At the r²SCAN level, intermetallic LaAg₃In₂ (C2/m) shows a formation energy of -0.33 eV/atom.

According to r²SCAN, intermetallic Ti₆NiCu (I4/mmm) has a formation energy of -0.10 eV/atom.

According to r²SCAN, LiSr2Nb3O10 (C2) has a formation energy of -3.04 eV/atom.

At the r²SCAN level, intermetallic Sr₂PdAgAl₄ (Amm2) shows a formation energy of -0.46 eV/atom.

At the r²SCAN level, intermetallic CaZrZn₁₇ (R3m) shows a formation energy of -0.20 eV/atom.

At the r²SCAN level, intermetallic SrY₃ (P6̄m2) shows a formation energy of 0.10 eV/atom.

At the r2SCAN+rVV10 level, K₂ZrI₄Cl₂ (C2/m) shows a formation energy of -1.67 eV/atom.

According to r²SCAN, In5SnBi (P4/mmm) has a formation energy of 0.06 eV/atom.

At the r²SCAN level, Mn2Fe3Al3 (Immm) shows a formation energy of -0.19 eV/atom.

According to r²SCAN, La2CoIr (Amm2) has a formation energy of -0.35 eV/atom.

According to r²SCAN, intermetallic Ba₃Ca (Immm) has a formation energy of 0.00 eV/atom.

At the r2SCAN+rVV10 level, Sr₃AsP (P2₁/c) shows a formation energy of -1.28 eV/atom.

According to r2SCAN+rVV10, intermetallic SrAuBi (P6₃/mmc) has a formation energy of -0.83 eV/atom.

At the r2SCAN+rVV10 level, the cobalt manganese sulfide CoMnS₂ (P4̄m2) shows a formation energy of -0.64 eV/atom.

According to r²SCAN, Sc4Zr3O12 (P-1) has a formation energy of -3.78 eV/atom.

According to r2SCAN+U+rVV10, NaWF6 (P-1) has a formation energy of -2.87 eV/atom. Experimentally, NaWF6 (phase not stated) has a formation enthalpy of -2211 kJ/mol (single crystal).

According to r2SCAN+rVV10, Pb₂SnAs₂S₆ (P3̄) has a formation energy of -0.38 eV/atom.

According to r²SCAN, intermetallic ZrCo₆Sn₆ (P6/mmm) has a formation energy of 0.00 eV/atom.

At the r²SCAN level, the sodium chromium protactinium selenide Na₃Cr₂PaSe₆ (C2/m) shows a formation energy of -1.27 eV/atom.

According to r²SCAN, intermetallic Pd₇Bi₂ (P4₂/mnm) has a formation energy of -0.22 eV/atom.

According to r²SCAN, ZnIn8 (I4/mmm) has a formation energy of 0.06 eV/atom.

At the r2SCAN+U+rVV10 level, the potassium strontium molybdenum chloride KSrMoCl₆ (P3̄1c) shows a formation energy of -2.01 eV/atom.

At the r2SCAN+rVV10 level, Cs₂MgI₂Br₂ (I4/mmm) shows a formation energy of -1.69 eV/atom.

At the r²SCAN level, intermetallic YCoOs (Imma) shows a formation energy of -0.26 eV/atom.